Simulation summary

| Crystal | Space group | Method | Net moment [μB per atom] |
|---|---|---|---|
| tetragonal CdOs2ZrSc2 | P4/mmm | DFT-r2SCAN | 0.0 |